Calculated properties

a single Al adatom at an A-type step on Al(111) with Ta in every other edge site was studied in r2SCAN+rVV10 (remark: this method missed its lab check on metal adatoms; a lower site may have been missed; the added element's arrangement is assumed; one such structure, met by chance), where its adsorption energy from the free atom, once it has entered or rearranged the surface equals -4.328 eV.